Simulation summary

Crystal & Symmetry & Theory & Volumetric mass density [g cm⁻³] & Energy relative to the most stable decomposition products [meV per atom] & Cohesive energy (E$_{coh}$) [eV per atom] \\
\hline
Ca$_{16}$Mg$_7$MnBi$_{16}$ & No. 1 & r2SCAN+rVV10 & 5.66 & 6 & 3.19 \\